Computed values

AsCsMg4P2 (space group P4/mmm)
functional: r2SCAN+rVV10
ΔEf: -0.8 eV/atom

Bi2HfNi4Sb2Zr2 (space group I-42m)
functional: r²SCAN
ΔEf: -0.6 eV/atom

lanthanum indium chloride (La4InCl5) (space group C2/m)
functional: r2SCAN+rVV10
ΔEf: -2.0 eV/atom

cesium neodymium molybdenum oxide (Cs3NdMo3O12) (space group Pnma)
functional: r²SCAN
ΔEf: -2.5 eV/atom

cesium dysprosium zinc telluride (CsDyZnTe3) (space group Cmcm)
functional: r2SCAN+rVV10
ΔEf: -1.3 eV/atom

CuF8H2Sn (space group P-1)
functional: r2SCAN+rVV10
ΔEf: -2.1 eV/atom

gadolinium technetium rhodium silicide (GdTcRhSi2) (space group I-4m2)
functional: r²SCAN
ΔEf: -0.9 eV/atom

scandium manganese copper carbide (Sc4Mn2Cu3C3) (space group C2/c)
functional: r²SCAN
ΔEf: -0.3 eV/atom

BrF3Ru (space group Cmmm)
functional: r2SCAN+rVV10
ΔEf: -1.6 eV/atom

InGa2Al intermetallic (space group Pmmm)
functional: r²SCAN
ΔEf: 0.1 eV/atom

KNpGeO5 (space group C2/c)
functional: r2SCAN+U
ΔEf: -2.6 eV/atom

AuBrCs2F8 (space group Immm)
functional: r²SCAN
ΔEf: -1.9 eV/atom

TiVNi6 intermetallic (space group P-6m2)
functional: r²SCAN
ΔEf: -0.3 eV/atom

Fr2NaCmF6 (space group Fm-3m)
functional: r²SCAN
ΔEf: -3.4 eV/atom

NbWMo2 intermetallic (space group F-43m)
functional: r²SCAN
ΔEf: -0.1 eV/atom

thallium protactinium tantalum oxide (Tl2PaTaO6) (space group Fm-3m)
functional: r²SCAN
ΔEf: -2.7 eV/atom

BaCa6O17P4 (space group R-3m)
functional: r²SCAN
ΔEf: -3.2 eV/atom

Ta5Nb6Rh intermetallic (space group Cmmm)
functional: r²SCAN
ΔEf: -0.1 eV/atom

copper zinc telluride (Cu2ZnTe3) (space group Cc)
functional: r2SCAN+rVV10
ΔEf: -0.2 eV/atom

C10H13ClO2 (space group P21)
functional: r2SCAN+rVV10
ΔEf: -0.2 eV/atom

MgPdAl2 intermetallic (space group Pnma)
functional: r²SCAN
ΔEf: -0.5 eV/atom

cesium potassium plutonium chloride (Cs2KPuCl6) (space group P21/c)
functional: r2SCAN+rVV10
ΔEf: -2.4 eV/atom

LiPuRuRh (space group F-43m)
functional: r²SCAN
ΔEf: -0.3 eV/atom

lanthanum rhodium iridium selenide (La4RhIrSe2) (space group P2/m)
functional: r2SCAN+rVV10
ΔEf: -1.5 eV/atom